First-principles data

1. In2Y6CO in Fm-3m, #225, neutral yttrium vacancy, 30 atoms per supercell: DFT (r2SCAN) mean outward NN displacement Δr around the defect 0.124 angstrom, maximum host-atom displacement 0.196 angstrom
2. TaSi7C8 in Cm, #8, neutral silicon vacancy (site 6 of 7), 32 atoms per supercell: DFT (r2SCAN) mean outward NN displacement Δr around the defect 0.196 angstrom, maximum host-atom displacement 0.307 angstrom
3. Bi4Pd3CaBa2 in P-4m2, #115, neutral bismuth vacancy (site 3 of 3), 30 atoms per supercell: DFT (r2SCAN) mean outward NN displacement Δr around the defect -0.052 angstrom, maximum host-atom displacement 0.529 angstrom
4. In2Al3PAs4 in R3m, neutral Al vacancy (next to 3 As and 1 P), 40-atom cell: DFT (r2SCAN) mean outward NN displacement Δr around the defect -0.019 angstrom, maximum host-atom displacement 0.092 angstrom
5. KGeF2Cl in P2_1/m, #11, neutral fluorine vacancy, 40 atoms per supercell: DFT (r2SCAN) mean outward NN displacement Δr around the defect 0.322 angstrom, maximum host-atom displacement 0.642 angstrom
6. Th3Pt4 in R-3, neutral Pt vacancy (site 3 of 3), 28-atom cell: DFT (r2SCAN) mean outward NN displacement Δr around the defect -0.026 angstrom, maximum host-atom displacement 0.222 angstrom
7. InRh4Hf3 in R-3m, #166, neutral hafnium vacancy (14-fold site), 32 atoms per supercell: DFT (r2SCAN) mean outward NN displacement Δr around the defect 0.001 angstrom, maximum host-atom displacement 0.165 angstrom
8. In5ScN6 in P3m1, #156, neutral indium vacancy (site 5 of 5), 36 atoms per supercell: DFT (r2SCAN) mean outward NN displacement Δr around the defect 0.271 angstrom, maximum host-atom displacement 0.289 angstrom
9. ReVW2S8 in Pmm2, #25, neutral tungsten vacancy (site 2 of 2), 24 atoms per supercell: r²SCAN+D3(BJ) mean outward NN displacement Δr around the defect 0.006 angstrom, maximum host-atom displacement 0.091 angstrom
10. SnCaK2O4 in P2/m, #10, neutral calcium-on-potassium antisite (site 2 of 2), 32 atoms per supercell: DFT (r2SCAN) mean outward NN displacement Δr around the defect -0.175 angstrom, maximum host-atom displacement 0.204 angstrom
11. AlSc4Y2N7 in R-3m, #166, neutral scandium vacancy (site 2 of 2), 42 atoms per supercell: DFT (r2SCAN) mean outward NN displacement Δr around the defect 0.170 angstrom, maximum host-atom displacement 0.198 angstrom
12. Ba6RhPd2Au in R3, neutral Pd vacancy (next to 6 Ba and 1 Rh), 30-atom cell: DFT (r2SCAN) mean outward NN displacement Δr around the defect 0.121 angstrom, maximum host-atom displacement 0.593 angstrom
13. Ca2AsH in Cmcm, #63, neutral arsenic vacancy, 32 atoms per supercell: DFT (r2SCAN) mean outward NN displacement Δr around the defect -0.020 angstrom, maximum host-atom displacement 0.186 angstrom
14. Ga8ZnNi6 in R-3, #148, neutral gallium vacancy (6-fold site), 30 atoms per supercell: DFT (r2SCAN) mean outward NN displacement Δr around the defect -0.045 angstrom, maximum host-atom displacement 0.065 angstrom
15. Ag2Au10Ca in P-1, #2, neutral silver vacancy, 26 atoms per supercell: DFT (r2SCAN) mean outward NN displacement Δr around the defect -0.105 angstrom, maximum host-atom displacement 0.225 angstrom
16. ordered Ga0.125Al0.875N in Amm2, #38, neutral aluminum vacancy (site 3 of 5), 48 atoms per supercell: DFT (r2SCAN) mean outward NN displacement Δr around the defect 0.144 angstrom, maximum host-atom displacement 0.339 angstrom
17. Gd2NCl3 in Pbcn, #60, neutral nitrogen vacancy, 24 atoms per supercell: DFT (PBEsol) mean outward NN displacement Δr around the defect 0.114 angstrom, maximum host-atom displacement 0.237 angstrom
18. Ru4YLa in F-43m, #216, neutral ruthenium-on-yttrium antisite, 24 atoms per supercell: DFT (r2SCAN) mean outward NN displacement Δr around the defect -0.103 angstrom, maximum host-atom displacement 0.121 angstrom
19. ordered Hf0.25Ti0.75O2 in Cm, #8, neutral oxygen vacancy (site 5 of 8), 36 atoms per supercell: DFT (r2SCAN) mean outward NN displacement Δr around the defect -0.045 angstrom, maximum host-atom displacement 0.117 angstrom
20. Na2LaSbTe4 in P2/m, neutral La-on-Na antisite (site 1 of 2), 32-atom cell: DFT (r2SCAN) mean outward NN displacement Δr around the defect -0.109 angstrom, maximum host-atom displacement 0.192 angstrom
21. Ga3PtZr2 in P6_3/mmc, #194, neutral gallium vacancy, 36 atoms per supercell: DFT (r2SCAN) mean outward NN displacement Δr around the defect -0.052 angstrom, maximum host-atom displacement 0.197 angstrom
22. Cd8S3Se5 in P3m1, neutral Se vacancy (site 1 of 5), 48-atom cell: hybrid DFT (HSE06) mean outward NN displacement Δr around the defect -0.449 angstrom, maximum host-atom displacement 0.584 angstrom
23. AuSr2 in Pnnm, #58, neutral strontium vacancy, 24 atoms per supercell: DFT (r2SCAN) mean outward NN displacement Δr around the defect 0.020 angstrom, maximum host-atom displacement 0.083 angstrom
24. Cd2Ba2Sb3 in C2/m, #12, neutral cadmium vacancy (site 2 of 2), 28 atoms per supercell: DFT (r2SCAN) mean outward NN displacement Δr around the defect -0.007 angstrom, maximum host-atom displacement 0.171 angstrom